Computed values

[GLLB-SC] orthorhombic tridymite (SiO2) [C2221], +1.8% shear strain between [001] and [100]: mean electron mass = 0.60 m_e; vs experiment: SiO2 (amorphous): electron mass = 0.5 m_e (film, tunnelling effective mass, thermally grown thin oxide, Fowler-Nordheim tunnelling)
[DFT-PBEsol] CdZrN2 (cadmium zirconium nitride) [I41/amd]: theoretical smallest direct gap = 1.603 eV
[SG4] A15 AlMo3 [Pm-3n], -1% uniaxial strain parallel to [111]: density of states within about 0.2 eV of the Fermi level = 0.437 states/eV per atom, energy relative to the unstrained cell = 1.460 meV/atom, uniaxial stress, positive in tension = -2.967 GPa
[PET-OMat-S (machine-learned potential)] Mn-Ni-Ga compound Mn4NiGa5 [P4/mmm]: elastic constant C44 = 80.94 GPa, Poisson's ratio (Hill average) = 0.254, longitudinal speed of sound in a polycrystal = 4.848 km/s, transverse speed of sound in a polycrystal = 2.784 km/s, elastic Debye temperature = 389.4 K
[PET-OMat-S (machine-learned potential)] InGaN2 [P-3m1]: energy of formation = 0.03 eV/atom
[MS0] C5H4N2O2 [P21/m] (remark: doubtful): mean electron mass = 2.99 m_e
[DFT-r2SCAN] Cs2RbFeF6 (cesium rubidium iron fluoride) [I4/m], AFM, alternating (110) planes: largest spin moment on one atom = 4.264 μB
[DFT-r2SCAN] In4CuSb4S [R3m], fixed CdIn4Sb4S cell: mean distance to the nearest neighbour = 2.719 Å, mean distance from the Cu site to its 4 nearest neighbours = 2.655 Å
[DFT-PBEsol] BaLaMn2S5 [P4/mmm], +0.75% biaxial strain in the (001) plane (remark: doubtful): energy relative to the unstrained cell = 1.107 meV/atom
[PBEsol+D3(BJ)] AgAlSe2 (silver aluminum selenide) [R3m]: energy of formation = -0.34 eV/atom
[DFT-HSE06] Na2ThP2 [P-3m1]: mean electron mass = 0.58 m_e
[rVV10] Xe [Im-3m], under 1.5 GPa: volume = 47.3 Å³/atom
[SevenNet-0 (machine-learned potential)] BaPt3Si (barium platinum silicide) [P4/nmm]: lowest optical phonon at the zone centre (negative if imaginary) = -43.81 cm⁻¹
[PET-OMat-S (machine-learned potential)] HfV3Co4Si4 (hafnium vanadium cobalt silicide) [Pm]: volume = 12.7 Å³/atom
[DFT-r2SCAN] Ni2AgCu6Sn3 [Imm2]: volume = 14.2 Å³/atom
[DFT-r2SCAN] ZnPbHg6Se8 (zinc lead mercury selenide) [Pm] (remark: doubtful: it includes the strain energy of another functional's geometry): energy of formation = -0.34 eV/atom